First-principles data

Task: estimate the the study of a defect (r2SCAN, against HSE06's band edges) result for a Cr dopant on a Cu site in Cu6Zn3Sn3Se4S8 (space group Cm).
Answer: defect formation energy for a midgap Fermi level, minimized over the allowed atomic chemical potentials 1.54 eV

Q: What does the study of a defect (r2SCAN+rVV10, against HSE06's band edges) give for a Pd dopant on an Ag site in Ag2HgSiTe4 (space group I-42m)?
A: The defect formation energy for a midgap Fermi level, minimized over the allowed atomic chemical potentials is 1.25 eV.

Q: What does the study of a defect (r2SCAN, against HSE06's band edges) give for the Sc interstitial in LuAG garnet?
A: The defect formation energy for a midgap Fermi level, minimized over the allowed atomic chemical potentials is 2.41 eV, the midgap interstitial formation energy E_form relative to the elemental phase is 1.02 eV and the ΔH_f of the defect at E_F = E_VBM + E_g/2 on its energetically preferred site, in its most favorable growth limit is 2.41 eV.

Q: What does the study of a defect (r2SCAN, against HSE06's band edges, with one trapped carrier's self-interaction removed) give for Si on Se's site in ZnBe3Se4 (space group P-43m)?
A: The defect formation energy for a midgap Fermi level, minimized over the allowed atomic chemical potentials is 2.78 eV.

Q: What does the study of a defect (r2SCAN, against HSE06's band edges) give for a Rh dopant on a Cu site in Cu3PSe2S2 (space group Pmn2_1)?
A: The defect formation energy for a midgap Fermi level, minimized over the allowed atomic chemical potentials is 2.55 eV and the ΔH_f of the defect at E_F = E_VBM + E_g/2 on its energetically preferred site, in its most favorable growth limit is 2.55 eV.

Task: estimate the the study of a defect (r2SCAN, against HSE06's band edges) result for the Cl interstitial in Sm3Cu3Sb4 (space group I-43d).
Answer: defect formation energy for a midgap Fermi level, minimized over the allowed atomic chemical potentials 2.86 eV and midgap interstitial formation energy E_form relative to the elemental phase 0.22 eV

Task: estimate the the study of a defect (r2SCAN+rVV10, against HSE06's band edges) result for a Mn dopant on a Sn site in 4H-tin disulfide.
Answer: defect formation energy for a midgap Fermi level, minimized over the allowed atomic chemical potentials 0.28 eV

Task: estimate the the study of a defect (r2SCAN+rVV10, against HSE06's band edges) result for interstitial Al in Ga2BiP (space group I-42d).
Answer: defect formation energy for a midgap Fermi level, minimized over the allowed atomic chemical potentials 2.85 eV and midgap interstitial formation energy E_form relative to the elemental phase 2.42 eV

Task: estimate the the study of a defect (r2SCAN, against HSE06's band edges) result for an Au dopant on a Zn site in Mg2ZnS3 (space group Cc).
Answer: defect formation energy for a midgap Fermi level, minimized over the allowed atomic chemical potentials 1.05 eV

Task: estimate the the study of a defect (r2SCAN+rVV10, against HSE06's band edges) result for Mg on In's site in Cu2InAlTe4 (space group I-4).
Answer: defect formation energy for a midgap Fermi level, minimized over the allowed atomic chemical potentials -0.11 eV

Task: estimate the the study of a defect (r2SCAN, against HSE06's band edges) result for the H interstitial in NiSi64 (space group R-3m).
Answer: defect formation energy for a midgap Fermi level, minimized over the allowed atomic chemical potentials 1.71 eV

Task: estimate the the study of a defect (r2SCAN+rVV10, against HSE06's band edges) result for an As dopant on a S site in Ag2HgGeSe2S2 (space group C2).
Answer: defect formation energy for a midgap Fermi level, minimized over the allowed atomic chemical potentials 0.83 eV

Q: What does the study of a defect (r2SCAN, against HSE06's band edges) give for interstitial C in alpha-NbO2 (space group I41/a)?
A: The defect formation energy for a midgap Fermi level, minimized over the allowed atomic chemical potentials is 3.82 eV and the midgap interstitial formation energy E_form relative to the elemental phase is 3.82 eV.

Task: estimate the the study of a defect (r2SCAN+rVV10, against HSE06's band edges) result for the Ni interstitial in La3Cu3Bi4 (space group I-43d).
Answer: defect formation energy for a midgap Fermi level, minimized over the allowed atomic chemical potentials 1.08 eV and midgap interstitial formation energy E_form relative to the elemental phase 1.08 eV

Q: What does the study of a defect (r2SCAN, against HSE06's band edges) give for Zn on Sn's site in ZnIn2SnO6 (space group R3)?
A: The defect formation energy for a midgap Fermi level, minimized over the allowed atomic chemical potentials is 3.13 eV.

Q: What does the study of a defect (r2SCAN, against HSE06's band edges) give for a vanadium dopant on a W site in wurtzite-derived Zn3WN4?
A: The defect formation energy for a midgap Fermi level, minimized over the allowed atomic chemical potentials is 1.25 eV and the ΔH_f of the defect at E_F = E_VBM + E_g/2 on its energetically preferred site, in its most favorable growth limit is 1.25 eV.